Task: estimate the PBEsol result for ordered Si₀.₁Ge₀.₉ [Imm2] (under biaxial strain of -1.5% in the (100) plane).
Answer: longest Si–neighbour distance in the first coordination sphere 2.415 Å and out-of-plane strain ε_⊥ for the (100) orientation 0.773 %

Q: What does PBEsol give for PtNiGeSi [Pmc21] (-0.5% biaxial strain in the (001) plane)?
A: The longest Si–neighbour distance in the first coordination sphere is 2.475 Å and the out-of-plane strain ε_⊥ for the (001) orientation is 0.483 %.

Task: estimate the r2SCAN result for ordered WGe₀.₅Si₁.₅ [Pm] (-3% [001] uniaxial strain).
Answer: longest Si–neighbour distance in the first coordination sphere 2.685 Å and average Poisson strain 0.442 %

Task: estimate the PBEsol result for ordered Ti₀.₇₅Zr₀.₂₅Si [Pmmm].
Answer: longest Si–neighbour distance in the first coordination sphere 2.912 Å

Task: estimate the PBEsol result for SiGe [Imm2].
Answer: longest Si–neighbour distance in the first coordination sphere 2.402 Å

Task: estimate the PBEsol result for ordered Sn₀.₂₅Si₀.₇₅O₂ [Immm] (under biaxial strain of -1.5% in the (010) plane).
Answer: longest Si–neighbour distance in the first coordination sphere 1.927 Å

Q: What does PBEsol give for ZrHfGe₂Si₂ [C2] (-2.25% [001] uniaxial strain)?
A: The longest Si–neighbour distance in the first coordination sphere is 3.444 Å and the average Poisson strain is 0.483 %.

Task: estimate the r2SCAN result for SnGeSi₅C₅ [Cm] (under biaxial strain of +1% in the (001) plane).
Answer: longest Si–neighbour distance in the first coordination sphere 1.946 Å and out-of-plane strain ε_⊥ for the (001) orientation -0.469 %